Calculated properties

## InTa2S6 (P-3m1)
r2SCAN meta-GGA results
ħω_p: 1.43 eV
RMS Fermi velocity: 2.52 ×10⁵ m/s
ρ<sub>0λ</sub> product: 68.5 ×10⁻¹⁶ Ω m²
plasma frequency along the direction where it is lowest: 1.21 eV
largest principal plasma frequency: 1.53 eV
figure of merit ρλ along the optimal transport axis: 60.1 ×10⁻¹⁶ Ω m²

## Cu<sub>2</sub>PtF<sub>6</sub> (C2/c)
r²SCAN+U+rVV10 results
DOS(E<sub>F</sub>): 0.27 per eV per atom

## La<sub>2</sub>ZnSnBi<sub>3</sub> (P-4m2)
r²SCAN+rVV10 results
electric field gradient V<sub>zz</sub> at La: -4.48 ×10²¹ V/m²
quadrupole asymmetry parameter for lanthanum: 0.64
La NQCC (absolute value): 22.3 MHz
maximum lanthanum nuclear quadrupole resonance (NQR) frequency: 4.58 MHz
electric field gradient V<sub>zz</sub> at Zn: 1.24 ×10²¹ V/m²
quadrupole asymmetry parameter for zinc: 0.00

## Sc<sub>4</sub>MoSi<sub>3</sub> (I4/mcm)
r2SCAN meta-GGA results
total magnetic moment per atom: 0.00 μ_B/atom

## Ag4NiTeO6 (P-1)
r²SCAN+U results
average volume of silver atoms by Bader partitioning: 19.1 Å³
average volume of nickel atoms by Bader partitioning: 8.9 Å³
average volume of tellurium atoms by Bader partitioning: 8.7 Å³
average volume of oxygen atoms by Bader partitioning: 11.9 Å³

## Ti2FePdCu2Al2 (P-4m2)
r2SCAN meta-GGA results
resistivity–mean free path product along the worst axis: 14.2 ×10⁻¹⁶ Ω m²

## cubic Sc<sub>3</sub>In
r2SCAN meta-GGA results
E<sub>form</sub>: -0.36 eV per atom

## C<sub>10</sub>H<sub>14</sub>N<sub>2</sub>O<sub>3</sub> (P-1)
r²SCAN+rVV10 results
mean Bader charge on carbon atoms: 0.16 e
mean Bader charge on hydrogen atoms: 0.12 e
mean Bader charge on oxygen atoms: -0.79 e
mean Bader charge on nitrogen atoms: -0.43 e

## InGaSn2 (P4/mmm)
r2SCAN meta-GGA results
reflectance at 450 nm: 86 %
reflectance at 550 nm: 86 %
reflectance at 633 nm: 86 %
reflectance at 650 nm: 86 %

## Ca3Bi2Sb (P63/mcm)
r²SCAN+rVV10 results
calculated energy gap: 0.00 eV

## K<sub>2</sub>Mg<sub>2</sub>InCl<sub>7</sub> (I4/mmm)
r²SCAN+rVV10 results
normalized first moment of the occupied Cl 3p projected density of states about the VBM: -2.09 eV

## La<sub>2</sub>HfRh<sub>4</sub>As<sub>3</sub> (P-4m2)
r2SCAN meta-GGA results
λ<sub>dip</sub> (reflectance): 520 nm
reflectivity at the bottom of the spectral dip: 43 %

## CH6O8P2Pu (P21/c)
r²SCAN+rVV10 results
electron effective mass: 44.00 mₑ

## Ag3ZnGa6 (P-3m1)
r2SCAN meta-GGA results
Ag-4d N(E<sub>F</sub>) per eV per Ag atom: 0.052
Zn-3d N(E<sub>F</sub>) per eV per Zn atom: 0.016
Ga-4s N(E<sub>F</sub>) per eV per Ga atom: 0.095
Ga-4p N(E<sub>F</sub>) per eV per Ga atom: 0.29

## C<sub>9</sub>H<sub>6</sub>N<sub>2</sub>O<sub>3</sub> (P2<sub>1</sub>/c)
r²SCAN+rVV10 results
2p-projected electron count per C site in the occupied bands: 2.7
normalized first moment of the occupied C 2p projected density of states about the VBM: -5.27 eV
1s-projected electron count per H site in the occupied bands: 0.7
normalized first moment of the occupied H 1s projected density of states about the VBM: -6.17 eV
2p-projected electron count per O site in the occupied bands: 4.4
normalized first moment of the occupied O 2p projected density of states about the VBM: -3.85 eV

## Mg<sub>2</sub>CrIr<sub>5</sub>B<sub>2</sub> (P4/mbm)
r2SCAN meta-GGA results
volume scaling exponent of the magnetic moment: 1.49
K: 232 GPa